ThCo (space group No. 194) | r2SCAN+rVV10 | bulk modulus 110 GPa